Computed values

Calculations on the (0001) surface of intermetallic Fe6Ga (R-3m, no. 166) (11.4-Å-thick slab) with HISS (remark: doubtful: the cells may be in different spin or electronic states, so their differences needn't come from the stated change) yield a net magnetic moment of 2.51 μB/atom.
With r2SCAN+rVV10, we obtain for a neutral Ru-on-Al antisite (next to 8 Al, 4 Co, 1 Cu and 1 Ru) in RuCo3CuAl3 (P4mm) (32-atom cell, from the pure elements) (remark: doubtful: it includes the strain energy of another functional's geometry) a formation energy of 0.45 eV.
With r2SCAN meta-GGA, we obtain for the (10-10) surface of intermetallic HfNiGa (P-62m, no. 189) (17.6-Å-thick slab) a mean distance to the nearest neighbour of 2.538 Å, a distance between the film's outermost nuclei of 16.29 Å and a shortest distance between two atoms of 2.443 Å.
With HSE06 hybrid DFT, we obtain for the (10-10) surface of intermetallic La3RhAg2In3 (P-62m, no. 189) (6.5-Å-thick slab) a work function of 2.52 eV.
Calculations on intermetallic Hf2Mn3Fe (R-3m, no. 166) with r2SCAN meta-GGA yield a spin polarisation near the Fermi level of 24.94 % and a largest spin moment on one atom of 2.003 μB.
Calculations on a neutral Pb vacancy (site 4 of 7) in Pb7 S5 Se1 Te1 (Cm, no. 8) (relative to the pure elements, supercell of 42 atoms) with HSE06 hybrid DFT (remark: doubtful: it includes the strain energy of another functional's geometry) yield a formation energy of 2.58 eV.
Calculations on substitutional Pd on the Pt site in intermetallic RhCo6Pt (P4/mmm, no. 123) (on 1 of 4 sublattice sites) with BEEF-vdW yield a density of states within about 0.4 eV of the Fermi level of 1.194 states/eV per atom, a spin polarisation near the Fermi level of -56.18 %, a net spin moment of the cell of 46.02 μB and a largest spin moment on one atom of 1.767 μB.
With optB88-vdW, we obtain for Cd substituting for Ga (site 7 of 7) in Ti5Ga11 (P4mm) (9.09% Cd) a density of states within about 0.4 eV of the Fermi level of 0.435 states/eV per atom.
Calculations on the (100) surface of intermetallic AgSnBi (I4mm, no. 107) (6.7-Å-thick slab) with OFR2 yield a work function of 4.04 eV.
Calculations on substitutional P on the Se site in Ag1 O1 Se1 Y1 (R-3m, no. 166) (on 1 of 8 sublattice sites) with r2SCAN meta-GGA yield a lattice constant a of 3.959 Å, a lattice constant c of 32.74 Å, a mean distance from the doped site to its 10 nearest neighbours of 2.921 Å and a change in volume per atom of -0.698 %.
Calculations on neutral interstitial Sr in intermetallic Ba2Sr2Cu (P4/mmm, no. 123) (calculated in a cell of 30 atoms) with r2SCAN meta-GGA (remark: doubtful: the cell, or its vacuum, may be too small for this result) yield a largest shift of a host atom of 2.468 Å.
Calculations on the (001) surface of marrite (AgPbAsS3) (10.9-Å-thick slab) with HSE06 hybrid DFT yield an electron affinity of 3.53 eV.